Relaxed structures from a DFT study of Cl substituting for Si at the metastable form of the coincidence interface of C54 TiSi2(001) with N-terminated TiN(111)

They can include metastable forms and reference structures, such as a clean host or a free molecule. Learned potentials proposed many of the starting structures, and made any amorphous part.

A slab (ClN76Si79Ti97, net moment 0.9 μB), relaxed in r2SCAN with the first 59 atoms held:
253
Lattice="11.873 4.1324 0 2.3153 12.3972 0 0 0 33.23" pbc="T T F"
Ti 6.681 12.847 12.448
Ti 1.513 0.639 12.522
Ti 5.979 2.877 12.541
Ti 7.616 5.262 12.514
Ti 4.733 5.464 12.549
Ti 12.098 7.407 12.549
Ti 9.21 7.651 12.517
Ti 6.356 7.856 12.505
Ti 3.435 8.077 12.505
Ti 7.928 10.238 12.548
Ti 5.11 10.427 12.481
Ti 3.102 3.053 12.57
Ti 10.534 5.026 12.566
Ti 1.791 5.681 12.616
Ti 10.799 10.035 12.579
Ti 2.23 10.663 12.608
Ti 12.423 12.433 12.615
Ti 9.538 12.677 12.582
Ti 11.206 15.053 12.567
N 4.486 2.087 13.59
N 1.609 2.26 13.645
N 10.602 6.675 13.614
N 7.726 6.929 13.596
N 1.984 7.333 13.628
N 6.113 4.529 13.705
N 6.452 9.472 13.668
N 5.291 12.108 13.702
N 9.004 4.4 13.827
N 9.258 9.31 13.815
N 3.703 9.65 13.781
N 10.833 11.763 13.75
N 7.948 11.984 13.769
N 2.391 12.278 13.806
N 9.711 14.342 13.759
N 12.093 9.033 13.856
N 12.606 14.183 13.867
N 3.217 4.712 14.22
N 4.814 7.095 14.188
Si 4.128 8.533 15.147
Ti 4.155 11.219 15.131
Si 6.618 12.36 15.052
Ti 9.077 11.016 15.167
Si 8.97 5.514 15.3
Ti 6.744 7.011 15.324
Ti 11.276 15.274 15.314
Si 1.839 1.852 15.378
Ti 4.311 2.91 15.352
Si 6.627 4.293 15.409
Si 4.253 5.746 15.351
Ti 11.431 7.12 15.373
Si 9.136 8.355 15.383
Si 6.536 9.832 15.397
Si 11.361 12.067 15.446
Si 13.204 13.62 15.448
Si 9.004 14.188 15.393
Si 11.645 4.557 15.455
Ti 1.834 7.019 15.526
Si 11.561 9.672 15.485
Si 1.997 4.238 15.583
N 4.492 2.131 6.512
N 1.606 2.35 6.52
N 8.991 4.295 6.523
N 6.107 4.516 6.523
N 3.222 4.738 6.53
N 10.604 6.695 6.522
N 7.722 6.906 6.512
N 4.834 7.121 6.518
N 1.954 7.342 6.543
N 12.217 9.093 6.538
N 9.342 9.304 6.518
N 6.456 9.517 6.503
N 3.566 9.732 6.517
N 10.96 11.694 6.539
N 8.079 11.915 6.509
N 5.188 12.133 6.5
N 2.306 12.348 6.519
N 12.568 14.083 6.536
N 9.697 14.304 6.526
Ti 2.987 1.401 7.331
Ti 11.981 5.747 7.349
Ti 9.1 5.964 7.343
Ti 6.218 6.186 7.341
Ti 7.836 8.576 7.332
Ti 4.951 8.792 7.333
Ti 9.45 10.969 7.347
Ti 6.569 11.188 7.317
Ti 3.688 11.401 7.332
Ti 8.185 13.583 7.337
Ti 7.484 3.576 7.351
Ti 4.6 3.795 7.351
Ti 1.721 4.011 7.361
Ti 3.334 6.402 7.363
Ti 10.717 8.356 7.354
Ti 2.071 9.008 7.37
Ti 12.33 10.752 7.383
Ti 11.067 13.358 7.368
Ti 12.682 15.75 7.355
N 1.493 0.676 8.874
N 5.998 2.849 8.876
N 3.106 3.077 8.881
N 10.494 5.024 8.886
N 7.62 5.236 8.879
N 4.72 5.457 8.894
N 1.838 5.677 8.906
N 12.101 7.426 8.886
N 9.222 7.637 8.881
N 6.335 7.842 8.867
N 3.453 8.063 8.886
N 10.834 10.031 8.91
N 7.962 10.245 8.867
N 5.07 10.464 8.858
N 2.19 10.673 8.89
N 12.447 12.419 8.912
N 9.58 12.639 8.891
N 6.693 12.863 8.865
N 11.199 15.027 8.9
Ti 4.495 2.157 10.019
Ti 1.605 2.348 10.043
Ti 9 4.295 10.035
Ti 10.61 6.686 10.038
Ti 7.711 6.892 10.023
Ti 4.83 7.115 10.024
Ti 9.339 9.3 10.03
Ti 6.451 9.513 10.016
Ti 3.571 9.724 10.036
Ti 8.079 11.912 10.008
Ti 5.183 12.124 9.986
Ti 9.697 14.315 10.037
Ti 6.108 4.52 10.07
Ti 3.227 4.74 10.069
Ti 1.956 7.326 10.096
Ti 12.222 9.089 10.064
Ti 10.96 11.697 10.091
Ti 2.311 12.333 10.059
Ti 12.584 14.076 10.069
N 6.578 11.177 11.228
N 2.993 1.411 11.26
N 7.504 3.576 11.299
N 4.599 3.806 11.309
N 1.727 4.014 11.32
N 12.001 5.738 11.29
N 9.12 5.966 11.294
N 6.207 6.178 11.291
N 3.331 6.391 11.327
N 10.719 8.375 11.299
N 7.827 8.576 11.267
N 4.96 8.772 11.255
N 2.069 9.005 11.328
N 9.433 10.984 11.322
N 3.706 11.385 11.295
N 11.064 13.375 11.332
N 8.192 13.595 11.264
N 12.706 15.745 11.328
N 12.322 10.753 11.353
Ti 3.024 9.059 17.383
Ti 7.816 9.075 17.436
Si 7.785 11.809 17.421
Ti 5.475 13.246 17.374
Ti 10.166 13.202 17.434
Si 7.789 3.544 17.548
Ti 5.464 4.991 17.495
Ti 10.213 4.958 17.456
Si 5.426 7.715 17.5
Si 10.204 10.438 17.53
Si 5.455 10.569 17.475
Si 3.005 11.775 17.459
Si 12.568 14.675 17.52
Si 5.505 2.245 17.582
Si 0.786 2.274 17.61
Si 3.121 3.593 17.596
Si 3.151 6.332 17.569
Si 7.911 6.374 17.556
Si 10.184 7.671 17.573
Ti 12.63 9.09 17.642
Si 12.511 11.764 17.689
Ti 0.735 0.788 19.625
Si 3.127 2.188 19.633
Si 10.151 3.601 19.631
Si 10.231 6.339 19.637
Si 3.047 7.725 19.64
Si 7.812 7.701 19.641
Ti 5.449 9.112 19.611
Si 3.136 10.464 19.581
Si 7.852 10.492 19.599
Si 5.396 11.84 19.595
Si 10.147 11.819 19.627
Ti 7.797 13.203 19.649
Si 10.203 14.591 19.647
Si 0.701 3.55 19.722
Si 5.441 3.56 19.679
Ti 3.113 4.972 19.712
Ti 7.827 4.951 19.684
Si 5.511 6.383 19.672
Ti 10.213 9.089 19.685
Si 12.614 10.482 19.747
Ti 12.562 13.247 19.673
Si 11.402 5.673 21.72
Ti 13.741 15.27 21.659
Si 4.243 1.526 21.787
Ti 1.922 2.863 21.804
Ti 6.704 2.922 21.804
Si 9.087 4.303 21.801
Si 1.887 5.665 21.829
Ti 4.251 7.021 21.799
Ti 9.046 7.033 21.787
Si 1.911 8.407 21.82
Si 6.684 8.4 21.755
Si 11.403 8.461 21.836
Si 4.225 9.764 21.79
Si 8.947 9.754 21.8
Ti 6.606 11.138 21.755
Ti 11.343 11.153 21.811
Si 4.289 12.528 21.78
Si 9.022 12.539 21.793
Si 11.324 13.858 21.809
Si 4.33 4.242 21.862
Si 6.603 5.618 21.863
Si 11.443 4.246 23.673
Si 13.643 14.036 23.813
Si 1.76 4.301 23.865
Si 4.358 5.62 23.889
Ti 11.393 7.067 23.917
Si 8.852 8.422 23.923
Si 4.418 8.458 23.896
Si 6.593 9.669 23.938
Si 6.628 12.594 23.883
Si 8.778 13.867 23.88
Ti 11.376 15.264 23.918
Si 1.757 1.376 23.983
Si 9.081 5.654 24.038
Ti 6.675 7.023 24.024
Ti 2.009 7.059 24.038
Si 11.615 9.793 23.971
Ti 4.287 11.147 24.002
Ti 8.953 11.133 23.98
Si 11.586 12.445 23.972
Ti 4.174 2.88 24.098
Si 6.894 4.409 24.123
Si 3.062 9.232 25.625
Si 10.087 9.4 25.704
Si 10.026 12.833 25.652
Si 2.875 4.989 25.814
Si 6.781 11.151 25.771
Si 1.469 2.811 25.938
Ti 11.141 5.129 25.865
Ti 5.445 5.113 26.048
Si 9.642 7.11 25.987
Ti 5.45 13.241 26.045
Ti 12.38 13.842 25.994
Ti 6.677 2.738 26.085
Si 8.949 3.802 26.395
Cl 6.271 7.22 26.59
Si 4.151 3.044 26.737

A slab (N76Si80Ti97, net moment 1.9 μB), relaxed in r2SCAN with the first 59 atoms held:
253
Lattice="11.873 4.1324 0 2.3153 12.3972 0 0 0 33.23" pbc="T T F"
Ti 6.681 12.847 12.448
Ti 1.513 0.639 12.522
Ti 5.979 2.877 12.541
Ti 7.616 5.262 12.514
Ti 4.733 5.464 12.549
Ti 12.098 7.407 12.549
Ti 9.21 7.651 12.517
Ti 6.356 7.856 12.505
Ti 3.435 8.077 12.505
Ti 7.928 10.238 12.548
Ti 5.11 10.427 12.481
Ti 3.102 3.053 12.57
Ti 10.534 5.026 12.566
Ti 1.791 5.681 12.616
Ti 10.799 10.035 12.579
Ti 2.23 10.663 12.608
Ti 12.423 12.433 12.615
Ti 9.538 12.677 12.582
Ti 11.206 15.053 12.567
N 4.486 2.087 13.59
N 1.609 2.26 13.645
N 10.602 6.675 13.614
N 7.726 6.929 13.596
N 1.984 7.333 13.628
N 6.113 4.529 13.705
N 6.452 9.472 13.668
N 5.291 12.108 13.702
N 9.004 4.4 13.827
N 9.258 9.31 13.815
N 3.703 9.65 13.781
N 10.833 11.763 13.75
N 7.948 11.984 13.769
N 2.391 12.278 13.806
N 9.711 14.342 13.759
N 12.093 9.033 13.856
N 12.606 14.183 13.867
N 3.217 4.712 14.22
N 4.814 7.095 14.188
Si 4.128 8.533 15.147
Ti 4.155 11.219 15.131
Si 6.618 12.36 15.052
Ti 9.077 11.016 15.167
Si 8.97 5.514 15.3
Ti 6.744 7.011 15.324
Ti 11.276 15.274 15.314
Si 1.839 1.852 15.378
Ti 4.311 2.91 15.352
Si 6.627 4.293 15.409
Si 4.253 5.746 15.351
Ti 11.431 7.12 15.373
Si 9.136 8.355 15.383
Si 6.536 9.832 15.397
Si 11.361 12.067 15.446
Si 13.204 13.62 15.448
Si 9.004 14.188 15.393
Si 11.645 4.557 15.455
Ti 1.834 7.019 15.526
Si 11.561 9.672 15.485
Si 1.997 4.238 15.583
N 4.492 2.131 6.512
N 1.606 2.35 6.52
N 8.991 4.295 6.523
N 6.107 4.516 6.523
N 3.222 4.738 6.53
N 10.604 6.695 6.522
N 7.722 6.906 6.512
N 4.834 7.121 6.518
N 1.954 7.342 6.543
N 12.217 9.093 6.538
N 9.342 9.304 6.518
N 6.456 9.517 6.503
N 3.566 9.732 6.517
N 10.96 11.694 6.539
N 8.079 11.915 6.509
N 5.188 12.133 6.5
N 2.306 12.348 6.519
N 12.568 14.083 6.536
N 9.697 14.304 6.526
Ti 2.987 1.401 7.331
Ti 11.981 5.747 7.349
Ti 9.1 5.964 7.343
Ti 6.218 6.186 7.342
Ti 7.836 8.576 7.332
Ti 4.951 8.792 7.333
Ti 9.45 10.969 7.347
Ti 6.569 11.188 7.318
Ti 3.688 11.401 7.332
Ti 8.185 13.583 7.337
Ti 7.484 3.576 7.351
Ti 4.6 3.795 7.351
Ti 1.721 4.011 7.361
Ti 3.334 6.402 7.363
Ti 10.717 8.356 7.354
Ti 2.071 9.008 7.37
Ti 12.329 10.752 7.383
Ti 11.067 13.358 7.368
Ti 12.682 15.75 7.355
N 1.493 0.676 8.874
N 5.998 2.849 8.876
N 3.106 3.077 8.881
N 10.494 5.024 8.886
N 7.621 5.236 8.879
N 4.72 5.457 8.894
N 1.838 5.677 8.906
N 12.101 7.426 8.885
N 9.222 7.637 8.881
N 6.335 7.842 8.867
N 3.453 8.063 8.886
N 10.834 10.031 8.91
N 7.962 10.245 8.867
N 5.069 10.464 8.858
N 2.19 10.673 8.89
N 12.447 12.419 8.912
N 9.579 12.639 8.892
N 6.693 12.863 8.865
N 11.199 15.027 8.9
Ti 4.495 2.158 10.019
Ti 1.605 2.348 10.043
Ti 9 4.295 10.035
Ti 10.61 6.686 10.038
Ti 7.711 6.892 10.023
Ti 4.83 7.116 10.024
Ti 9.339 9.3 10.03
Ti 6.451 9.513 10.017
Ti 3.571 9.724 10.035
Ti 8.079 11.912 10.008
Ti 5.183 12.124 9.986
Ti 9.697 14.315 10.037
Ti 6.108 4.52 10.07
Ti 3.228 4.74 10.069
Ti 1.956 7.326 10.096
Ti 12.222 9.088 10.064
Ti 10.96 11.697 10.091
Ti 2.311 12.333 10.059
Ti 12.584 14.076 10.069
N 6.578 11.177 11.229
N 2.993 1.411 11.26
N 7.504 3.576 11.299
N 4.599 3.806 11.309
N 1.727 4.014 11.32
N 12.001 5.738 11.29
N 9.12 5.966 11.294
N 6.207 6.178 11.291
N 3.331 6.391 11.327
N 10.719 8.375 11.299
N 7.827 8.576 11.267
N 4.96 8.772 11.256
N 2.068 9.005 11.328
N 9.433 10.984 11.322
N 3.706 11.385 11.295
N 11.064 13.374 11.332
N 8.193 13.595 11.264
N 12.706 15.745 11.328
N 12.322 10.753 11.353
Ti 3.025 9.064 17.39
Ti 7.817 9.084 17.437
Si 7.782 11.814 17.421
Ti 5.475 13.247 17.378
Ti 10.165 13.193 17.427
Si 7.791 3.535 17.529
Ti 5.464 4.995 17.482
Ti 10.215 4.96 17.459
Si 7.918 6.392 17.54
Si 5.426 7.724 17.496
Si 10.208 10.429 17.544
Si 5.461 10.582 17.486
Si 3.008 11.79 17.475
Si 12.573 14.67 17.513
Si 5.5 2.233 17.573
Si 0.786 2.264 17.625
Si 3.12 3.588 17.596
Si 3.15 6.329 17.562
Si 10.187 7.673 17.589
Ti 12.631 9.086 17.65
Si 12.504 11.75 17.692
Si 3.121 2.186 19.639
Si 5.436 3.569 19.648
Si 10.181 3.58 19.611
Ti 7.829 4.957 19.634
Si 5.507 6.387 19.644
Si 3.057 7.713 19.635
Si 7.793 7.714 19.632
Ti 5.448 9.118 19.617
Si 3.133 10.473 19.603
Si 7.842 10.504 19.608
Si 10.145 11.816 19.642
Si 5.381 11.851 19.62
Si 10.216 14.586 19.619
Ti 0.728 0.796 19.678
Si 0.686 3.551 19.737
Ti 3.099 4.97 19.703
Si 10.249 6.329 19.657
Ti 10.208 9.091 19.718
Ti 7.796 13.201 19.651
Ti 12.571 13.235 19.666
Si 12.621 10.48 19.762
Si 9.075 4.258 21.69
Ti 13.745 15.28 21.702
Si 4.274 1.544 21.789
Ti 1.921 2.894 21.805
Ti 6.703 2.912 21.763
Si 4.324 4.246 21.799
Si 6.627 5.632 21.786
Si 11.399 5.65 21.837
Ti 4.277 7.031 21.791
Ti 9.034 7.077 21.751
Si 1.944 8.383 21.812
Si 6.688 8.442 21.779
Si 4.222 9.803 21.774
Si 8.948 9.831 21.814
Ti 11.354 11.144 21.834
Ti 6.612 11.167 21.788
Si 9.014 12.536 21.822
Si 11.335 13.817 21.774
Si 1.887 5.635 21.866
Si 11.39 8.426 21.894
Si 4.266 12.547 21.858
Si 8.974 5.639 23.735
Si 11.261 4.173 23.841
Si 1.85 9.811 23.802
Si 8.821 13.965 23.813
Ti 11.387 15.221 23.824
Si 1.804 1.568 23.95
Si 1.792 4.31 23.909
Si 4.431 5.588 23.868
Si 4.523 8.475 23.873
Si 8.777 8.517 23.884
Si 6.556 12.661 23.924
Ti 4.225 2.921 24.029
Si 6.806 4.237 23.981
Ti 6.654 6.995 23.999
Si 6.64 9.746 23.982
Si 11.587 9.723 24.007
Si 11.645 12.446 23.985
Ti 2.049 7.028 24.069
Ti 11.279 7.006 24.061
Ti 4.29 11.147 24.081
Ti 8.929 11.203 24.103
Si 3.15 9.108 25.745
Si 10.075 9.241 25.731
Si 10.2 13.05 25.694
Si 0.416 0.519 25.836
Si 3.002 5.108 25.81
Si 9.063 7.088 25.842
Ti 9.668 4.659 25.854
Si 4.564 7.092 25.918
Si 6.706 11.278 25.856
Ti 12.542 14.001 25.962
Si 7.665 3.055 26.142
Ti 5.648 4.728 26.085
Ti 5.184 13.288 26.071
Ti 7.804 13.658 26.064
Si 3.859 3.119 26.765

A slab (ClN76Si79Ti97, net moment 1 μB), relaxed in r2SCAN with the first 59 atoms held:
253
Lattice="11.873 4.1324 0 2.3153 12.3972 0 0 0 33.23" pbc="T T F"
Ti 6.681 12.847 12.448
Ti 1.513 0.639 12.522
Ti 5.979 2.877 12.541
Ti 7.616 5.262 12.514
Ti 4.733 5.464 12.549
Ti 12.098 7.407 12.549
Ti 9.21 7.651 12.517
Ti 6.356 7.856 12.505
Ti 3.435 8.077 12.505
Ti 7.928 10.238 12.548
Ti 5.11 10.427 12.481
Ti 3.102 3.053 12.57
Ti 10.534 5.026 12.566
Ti 1.791 5.681 12.616
Ti 10.799 10.035 12.579
Ti 2.23 10.663 12.608
Ti 12.423 12.433 12.615
Ti 9.538 12.677 12.582
Ti 11.206 15.053 12.567
N 4.486 2.087 13.59
N 1.609 2.26 13.645
N 10.602 6.675 13.614
N 7.726 6.929 13.596
N 1.984 7.333 13.628
N 6.113 4.529 13.705
N 6.452 9.472 13.668
N 5.291 12.108 13.702
N 9.004 4.4 13.827
N 9.258 9.31 13.815
N 3.703 9.65 13.781
N 10.833 11.763 13.75
N 7.948 11.984 13.769
N 2.391 12.278 13.806
N 9.711 14.342 13.759
N 12.093 9.033 13.856
N 12.606 14.183 13.867
N 3.217 4.712 14.22
N 4.814 7.095 14.188
Si 4.128 8.533 15.147
Ti 4.155 11.219 15.131
Si 6.618 12.36 15.052
Ti 9.077 11.016 15.167
Si 8.97 5.514 15.3
Ti 6.744 7.011 15.324
Ti 11.276 15.274 15.314
Si 1.839 1.852 15.378
Ti 4.311 2.91 15.352
Si 6.627 4.293 15.409
Si 4.253 5.746 15.351
Ti 11.431 7.12 15.373
Si 9.136 8.355 15.383
Si 6.536 9.832 15.397
Si 11.361 12.067 15.446
Si 13.204 13.62 15.448
Si 9.004 14.188 15.393
Si 11.645 4.557 15.455
Ti 1.834 7.019 15.526
Si 11.561 9.672 15.485
Si 1.997 4.238 15.583
N 4.492 2.131 6.512
N 1.606 2.35 6.52
N 8.991 4.295 6.523
N 6.107 4.516 6.523
N 3.222 4.738 6.53
N 10.604 6.695 6.522
N 7.722 6.906 6.512
N 4.834 7.121 6.518
N 1.954 7.342 6.543
N 12.217 9.093 6.538
N 9.342 9.304 6.518
N 6.456 9.517 6.503
N 3.566 9.732 6.517
N 10.96 11.694 6.539
N 8.079 11.915 6.509
N 5.188 12.133 6.5
N 2.306 12.348 6.519
N 12.568 14.083 6.536
N 9.697 14.304 6.526
Ti 2.987 1.401 7.331
Ti 11.981 5.747 7.349
Ti 9.1 5.964 7.343
Ti 6.218 6.186 7.342
Ti 7.836 8.576 7.332
Ti 4.951 8.792 7.333
Ti 9.45 10.969 7.347
Ti 6.569 11.188 7.317
Ti 3.688 11.401 7.332
Ti 8.185 13.583 7.337
Ti 7.484 3.576 7.351
Ti 4.6 3.795 7.351
Ti 1.721 4.011 7.361
Ti 3.334 6.402 7.363
Ti 10.717 8.356 7.354
Ti 2.071 9.008 7.37
Ti 12.329 10.752 7.383
Ti 11.067 13.358 7.368
Ti 12.682 15.75 7.356
N 1.493 0.676 8.874
N 5.998 2.849 8.876
N 3.106 3.077 8.881
N 10.494 5.024 8.887
N 7.62 5.236 8.88
N 4.72 5.457 8.894
N 1.838 5.677 8.906
N 12.101 7.426 8.886
N 9.222 7.636 8.881
N 6.335 7.842 8.867
N 3.453 8.063 8.886
N 10.834 10.031 8.911
N 7.962 10.245 8.868
N 5.07 10.464 8.858
N 2.19 10.673 8.89
N 12.447 12.419 8.912
N 9.58 12.639 8.891
N 6.693 12.862 8.865
N 11.199 15.027 8.9
Ti 4.495 2.157 10.019
Ti 1.605 2.348 10.043
Ti 9 4.295 10.035
Ti 10.61 6.686 10.038
Ti 7.712 6.893 10.024
Ti 4.83 7.116 10.023
Ti 9.338 9.3 10.031
Ti 6.45 9.513 10.016
Ti 3.571 9.724 10.036
Ti 8.079 11.912 10.007
Ti 5.183 12.125 9.986
Ti 9.697 14.316 10.037
Ti 6.108 4.52 10.07
Ti 3.227 4.74 10.069
Ti 1.955 7.326 10.096
Ti 12.222 9.089 10.064
Ti 10.96 11.697 10.091
Ti 2.311 12.333 10.06
Ti 12.584 14.076 10.069
N 6.578 11.177 11.229
N 2.993 1.411 11.26
N 7.504 3.576 11.299
N 4.599 3.806 11.309
N 1.727 4.014 11.32
N 12.001 5.738 11.29
N 9.12 5.966 11.294
N 6.206 6.178 11.291
N 3.331 6.391 11.327
N 10.719 8.376 11.299
N 7.827 8.576 11.268
N 4.96 8.772 11.256
N 2.068 9.005 11.328
N 9.433 10.984 11.323
N 3.706 11.385 11.295
N 11.063 13.375 11.332
N 8.193 13.595 11.264
N 12.706 15.745 11.328
N 12.322 10.753 11.353
Ti 3.026 9.066 17.382
Ti 7.816 9.072 17.428
Si 7.787 11.817 17.411
Ti 10.168 13.199 17.429
Ti 5.478 13.257 17.379
Si 7.789 3.546 17.543
Ti 5.459 4.989 17.48
Ti 10.215 4.957 17.468
Si 5.425 7.71 17.49
Si 10.206 10.433 17.536
Si 5.45 10.575 17.466
Si 3.009 11.787 17.466
Si 12.57 14.674 17.528
Si 5.507 2.248 17.579
Si 0.787 2.274 17.616
Si 3.117 3.587 17.599
Si 3.148 6.335 17.562
Si 7.912 6.374 17.555
Si 10.183 7.66 17.582
Ti 12.628 9.089 17.652
Si 12.51 11.767 17.695
Ti 0.719 0.8 19.643
Si 5.525 6.371 19.632
Si 3.036 7.735 19.623
Si 7.818 7.705 19.639
Ti 5.456 9.111 19.594
Si 3.118 10.472 19.588
Si 7.859 10.491 19.563
Si 10.158 11.821 19.638
Si 5.392 11.862 19.572
Ti 7.801 13.208 19.643
Si 10.214 14.598 19.636
Si 3.123 2.196 19.663
Si 0.707 3.539 19.745
Si 5.432 3.571 19.659
Si 10.167 3.585 19.657
Ti 7.843 4.949 19.677
Ti 3.105 4.974 19.703
Si 10.247 6.341 19.67
Ti 10.217 9.077 19.692
Ti 12.56 13.256 19.688
Si 12.605 10.487 19.754
Ti 4.259 7.019 21.733
Si 4.229 9.764 21.71
Ti 6.627 11.161 21.69
Si 4.293 12.553 21.742
Ti 13.77 15.297 21.729
Si 4.278 1.51 21.818
Ti 6.678 2.913 21.778
Si 4.321 4.272 21.84
Si 9.064 4.254 21.814
Si 6.624 5.606 21.827
Si 11.377 5.62 21.81
Si 1.88 5.662 21.824
Ti 9.014 7.018 21.797
Si 1.912 8.429 21.835
Si 6.675 8.417 21.752
Si 8.971 9.806 21.763
Ti 11.358 11.156 21.843
Si 9.039 12.562 21.784
Si 11.339 13.919 21.846
Ti 1.911 2.884 21.875
Si 11.375 8.39 21.857
Si 4.447 8.367 23.801
Si 6.683 12.461 23.845
Si 11.412 4.317 23.863
Si 9.14 5.551 23.924
Si 4.203 5.655 23.867
Si 8.758 8.56 23.871
Si 11.566 9.662 23.901
Si 6.654 9.801 23.898
Ti 4.28 11.14 23.858
Si 11.53 12.554 23.909
Si 8.799 13.919 23.898
Si 13.688 14.044 23.912
Si 1.806 1.294 24.012
Si 6.617 4.283 24.043
Si 1.917 4.424 23.971
Ti 6.704 6.989 23.951
Ti 1.909 7.06 24.036
Ti 9.045 11.153 23.976
Ti 4.212 2.898 24.056
Ti 11.395 7.028 24.055
Ti 11.309 15.267 24.072
Si 10.115 9.274 25.705
Si 3.425 9.429 25.675
Si 10.092 13.073 25.711
Si 1.889 2.909 25.788
Si 9.101 7.156 25.806
Si 5.428 7.979 26.04
Si 5.738 10.541 25.976
Ti 12.778 13.118 26.044
Ti 5.698 13.15 25.957
Ti 7.978 4.931 26.113
Ti 5.277 5.278 26.085
Ti 6.297 2.753 26.158
Cl 1.429 6.764 26.546
Si 11.175 14.951 26.744
Si 3.946 3.093 26.842
